Simulation summary

a 6-layer stack of WSe2 in AbA BcB AbA BcB CaC AbA stacking (sites lettered from the bottom, anions in capitals) was studied in r2SCAN+rVV10, where its vertical distance between the adjacent surface atomic planes of layers 1 and 2, counted from the bottom equals 3.275 Å, its vertical distance between the adjacent surface atomic planes of layers 2 and 3, counted from the bottom equals 3.267 Å, its vertical distance between the adjacent surface atomic planes of layers 3 and 4, counted from the bottom equals 3.267 Å, its vertical distance between the adjacent surface atomic planes of layers 4 and 5, counted from the bottom equals 3.267 Å and its vertical distance between the adjacent surface atomic planes of layers 5 and 6, counted from the bottom equals 3.276 Å.
Within DD-PBE0 on HSE06 geometries, a vanadium-on-Ge substitution in tetragonal germanium(IV) oxide (charge -1, spin 1, about D2h symmetry, nucleus: V with 6 O at 1.97 Å, part of the defect and with the most spin) (remark: transition-metal guests' couplings missed their lab check; the orbital term is left out, and may be large) is found to have a ⁵¹V isotropic HFCC of -124 MHz and a b(⁵¹V) (A_∥ = a + 2b) of 35.5 MHz.
gaseous AlMe2(iPr-amd) (name: (N,N'-diisopropylacetamidinato)dimethylaluminium) was studied in G0W0@ωB97X-D3(BJ)//ωB97X-D3(BJ) (remark: not checked against measurements), where its binding energy of the occupied level numbered 26 from the HOMO, degenerate sets counted once equals 25.2 eV, its binding energy of the occupied level numbered 27 from the HOMO, degenerate sets counted once equals 27.0 eV and its binding energy of the occupied level numbered 28 from the HOMO, degenerate sets counted once equals 29.5 eV.
Within a mean-field microkinetic model on RPBE//rev-vdW-DF2 (worse than guessing on published processes), thermal ALD of HfSi on Si-terminated HfSi(210) (setting with b < c < a) by sequential exposure to Hf(N(CH3)2)4 and then SiH2I2 (doses: 10 Pa for 2 s then 100 Pa for 10 s, with 5 s purges) (remark: this model missed its lab check; growth from the precursor alone may be false; the model has no sink for the precursor's carbon, so any that stays limits growth; some by-products' volatility is assumed; saturation is unsure, as dense layers rebuild the surface; no growth of HfSi; that may be false, as this functional puts deposition too far uphill) is found to have a net GPC (Hf, 100 °C) of 0.00 atoms/nm², a net GPC (Si, 100 °C) of 0.00 atoms/nm², a net GPC (Hf, 200 °C) of 0.00 atoms/nm², a net GPC (Si, 200 °C) of 0.00 atoms/nm², a net GPC (Hf, 300 °C) of 0.00 atoms/nm² and a net GPC (Si, 300 °C) of 0.00 atoms/nm².
Within harmonic transition-state theory on r2SCAN+rVV10//rev-vdW-DF2, I atom transfer from adsorbed CH3I to the Si-terminated Mo5Si3(110) surface, leaving CH3* (remark: the same calculation in rev-vdW-DF2 missed its lab check on barriers) is found to have a log10 of the forward rate constant in s⁻¹ at 200 °C of 6.2, a log10 of the forward rate constant in s⁻¹ at 300 °C of 7.4, a log10 of the forward rate constant in s⁻¹ at 400 °C of 8.2, a log10(k_rev/s⁻¹) at 300 °C, per site at unit coverages of -6.7 and a log₁₀ of the surface reaction probability per collision from the gas phase at 300 °C of -0.2.
Within GGA-PBEsol, the band of the Hf-N stretch of NH2 bonded to Hf (mixed with the rock of NH2 bonded to Hf; one mode per cell) at the reacting site after the step O-HfI3* + NH3 → O-HfI2(NH2)* + HI (earlier: HfI4 binds at O-H and loses I as HI) on α-cristobalite SiO2(101) with 4.9 single silanols per nm² (1.6 nm² cell) (remark: such values missed their lab check in r2SCAN+rVV10; another conformer than in r2SCAN+rVV10; the product may have lower forms) is found to have a band position (harmonic approximation) of 588 1/cm.
Within r²SCAN, an O atom (bonded to 1 In and 3 Ga; 3.93 Å from the defect) at interstitial H (charge +1; as a hydroxyl; nearest metals Ga at 2.5 Å, In at 2.6 Å, Ga at 2.6 Å, Ga at 2.7 Å and In at 2.8 Å) in amorphous In-Ga oxide (In:Ga = 1:1) (remark: such values missed their lab check; a learned potential made the glass; includes a lasting rearrangement of the glass) is found to have an electric quadrupole coupling constant C_Q of the O-17 nucleus of 2.94 MHz and an EFG asymmetry parameter η of 0.49.
the short-circuited TiN(111)/wz-ZnO(0001)/TiN(111) heterostructure with each electrode terminated by its Ti plane (film: 8 cation layers, single domain, electrodes: rock-salt TiN strained to film) was studied in LDA on r2SCAN+rVV10 geometries (remark: the same calculation in HSE06 missed its lab check; an interface reacted; sensitive to the k-mesh; carriers spilled into the film in r2SCAN+rVV10, so barriers and fields reflect a pinned band edge, not the interface), where its Schottky barrier for electrons Φ_Bn (P away from the contact) equals -1.25 eV, its electron Schottky barrier height with polarization pointing toward the interface equals -0.82 eV, its φ_Bp at the interface where P points from the electrode into the film equals 2.00 eV and its hole SBH at the interface on the head side of the polarization vector equals 1.57 eV.
Within DD-r2SCAN, interstitial H in cubic yttrium sesquioxide (overall spin moment 0 μB when the defect charge is +1, 1 μB when it is 0) (remark: one charge is never the lowest (negative U); the host also self-traps holes; such values missed their lab check) is found to have a 0 K emission peak width (FWHM) for capture of a VBM hole by the 0 charge state of 0.57 eV.
Within transition-state theory with Eckart tunneling on r2SCAN-D4//ωB97X-D3(BJ), the gas-phase formation of AlH3 and C2H6 from AlH2(C2H5) and H2 by protonolysis (remark: the same calculation in ωB97M-V missed its lab check on rates) is found to have a common logarithm of the high-pressure limiting rate coefficient in cm³ molecule⁻¹ s⁻¹ at 100 °C of -23.2, a common logarithm of the high-pressure limiting rate coefficient in cm³ molecule⁻¹ s⁻¹ at 200 °C of -21.0, a common logarithm of the high-pressure limiting rate coefficient in cm³ molecule⁻¹ s⁻¹ at 300 °C of -19.5 and a common logarithm of the high-pressure limiting rate coefficient in cm³ molecule⁻¹ s⁻¹ at 400 °C of -18.4.
Within HSE06 (partly with r2SCAN force constants) + T-matrix and Boltzmann transport, an Ir-on-Zn substitution in IGZO (R3m) (ordered cell, q = +3, no phonon-electron scattering, isotropic average) (remark: the same calculation in r2SCAN missed its lab check on dopants that give free carriers; the defect's scattering is probably a little low; the real, disordered material conducts heat much less well) is found to have a defect concentration for a 10% reduction in lattice thermal conductivity at 300 K of 1.5e+19 cm^-3 and a defect concentration for a 50% reduction in lattice thermal conductivity at 300 K of 3.1e+20 cm^-3.
the aqueous cleavage of the Si-H bond of Si(GeH3)3-H (a cluster model of SiGe) by HF2⁻ with NH4⁺ (3 further explicit waters, etchant at 1 mol/L, its parts already together, associative path) was studied in PBE0-D3(BJ)/SMD//B3LYP-D4 (remark: this method missed its lab check; the change with temperature is unreliable), where its decadic logarithm of the Eyring–Polanyi rate per bond in s⁻¹ at 80 °C with the pre-formed etchant complex at 1 mol dm⁻³ equals -1.4.
carborundum (P6_3mc) (hexagonal wurtzite, shear plane (0001), shear direction [2-1-10], cell otherwise free to deform) was studied in r²SCAN, where its small-strain shear modulus equals 166 GPa.
Within LC-ωPBE-D3(BJ)/SMD//B3LYP-D4, the H3PO4-aided Si-O hydrolysis step in aqueous etching of Hf silicate (cluster model SiF3-OHf(OH)3) (3 additional explicit water molecules, 1 M etchant, associative mechanism) (remark: this method missed its lab check; the metal has fewer neighbors than in many solids, so may react far more easily than its film; the metal may hold too few waters; forms with a further bridge, which can be much lower, were left out) is found to have a Gibbs free energy barrier at 25 °C (largest rise from the reactants or any preceding minimum, including off-path minima) of 52.9 kJ mol⁻¹ and a decadic logarithm of the Eyring–Polanyi rate per bond in s⁻¹ at 25 °C with etchant at 1 mol dm⁻³ of 3.5.
Within r²SCAN, Ni substituting for Ti at the (113) twin boundary in C54 TiSi2 (one solute atom per 0.72 nm², with a the shortest axis and c the longest) (remark: not checked against measurements; the fracture surfaces are metastable) is found to have a solute-induced change in the work of separation per solute atom in the Rice-Wang model, lowest-energy site on either fracture surface (negative = embrittling) of -0.49 eV, a ΔW_sep (solute at its lowest-energy fracture-surface site) of -0.11 J m⁻² and a free surface segregation energy E_seg (bulk TiSi2 substitutional reference, solute in its lowest-energy site on either fracture surface, exothermic negative) of -2.38 eV.
the gas-phase protolysis Rh(CH2CHCH2)3 + CH3SH → Rh(CH2CHCH2)2(CH3S) + CH3CHCH2 was studied in ωB97X-D3(BJ), where its reaction entropy change ΔS at 298 K and a pressure of 1 bar equals 25.5 J/(mol K) and its ZPE contribution to the enthalpy of reaction equals 4.3 kJ mol⁻¹.
Within r2SCAN+rVV10//rev-vdW-DF2, COOH adsorbed on Mo(321) precovered with 2.7 CH2CHCH2 per nm² (1.11 nm² cell) (remark: the same calculation in rev-vdW-DF2 missed its lab check on clean surfaces) is found to have an energy of formation from H2O(g), CH4(g) and H2(g) of 0.64 eV and a change in adsorption energy relative to the clean surface (positive = weaker binding) of 0.22 eV.
Within PBEsol on HSE06 geometries, a F-on-O substitution neighboring a Ca-on-Ga substitution in beta-gallium sesquioxide (C2/m) (charge +1, spin 1/2, on the O site with 3 Ga at a mean 1.91 Å and the Ga site with 6 O at a mean 2.00 Å, about C1 symmetry, nucleus: Ca with 5 O at 2.13 to 2.31 Å and 1 F at 2.24 Å, part of the defect, 2.31 Å from the atom with the most spin) is found to have a calcium-43 NQCC of 3.88 MHz and a net spin within the atom's Voronoi cell of -0.003 electrons.
An O atom (bonded to 1 H at 0.99 Å and 3 Hf at 2.23 to 2.66 Å; bonded to the added H; 2.8 Å into the amorphous HfO2 from the electrode's outer plane) at H on O's site (1.9 Å into the amorphous HfO2 from the electrode's outer plane) in a stack of Pt(111)/a-HfO2/Pt(111) was studied in PBEsol ΔSCF on r2SCAN geometries (remark: atoms' shifts narrowly missed their lab check; one small model of the interface; the stack has a lower, rebuilt form; includes a wider rearrangement of the stack; atoms move off their sites), where its change in the same atom's O 1s binding energy on introducing the defect equals 1.10 eV, its initial-state term of ΔE_B(O 1s) relative to the same atom in the defect-free model equals 0.79 eV and its final-state relaxation contribution to the O 1s BE shift vs. the same atom with no defect equals 0.31 eV.
The etch step HCl(g) → Cl (on 1 Zr) + H (on 1 O) (HCl splitting its H-Cl bond, starting over Zr and O) on fluorinated monoclinic ZrO2(001), with 7.5 bridging F per nm² (1.07 nm² surface cell) was studied in HSE06-D3(BJ)//r2SCAN+rVV10, where its theoretical thin-slab bandgap (before the etch step, surface states included) equals 5.55 eV, its highest occupied orbital energy of the initial slab on the absolute vacuum scale equals -8.92 eV, its slab LUMO energy vs. vacuum before the reaction step equals -3.36 eV and its theoretical band gap of the thin slab with adsorbed products, including surface states equals 4.81 eV.
the Mo adatom on MoSi2(112) (C11b, Si termination) (as-cleaved surface cell kept, top atoms shifted to the lowest minimum found) was studied in r²SCAN (remark: not checked against measurements; a lower path may exist; may depend on the cell's size; uses lower magnetic states in which it wasn't relaxed; this form of the face wouldn't be stable in equilibrium), where its Vineyard attempt frequency across [11-1] equals 61 THz and its absolute value of the imaginary vibrational frequency at the transition state, across [11-1] equals 3.0 THz.
Within r2SCAN+rVV10//rev-vdW-DF2, solid Mo(C2HF2N)(CO)5 (C2HF2N has SMILES [C-]#[N+]C(F)F) (hypothetical P-1 molecular crystal with 2 formula units in the primitive cell, packing taken from the Cr analog) (remark: the same calculation in rev-vdW-DF2 missed its lab check on differences between like compounds; melting and decomposition are ignored; a very soft mode may overstate the entropy and pressure) is found to have a base-10 logarithm of the vapor pressure in Pa at 25 °C of 1.3.
the reaction Hf(CH3)(NH3)Cp2* → Hf(CH3)Cp2* + NH3* on Hf/N-terminated HfN(100) was studied in RPBE//rev-vdW-DF2, where its E_TS − E_IS, with the adsorbed reactant as initial state equals 0.50 eV.
Within RPBE, Ni/Nb(100) (single adatom) (remark: the same calculation in r2SCAN+rVV10 missed its lab check on metal adatoms) is found to have an E_b of the adatom relative to the free atom (negative = bound) of -4.530 eV.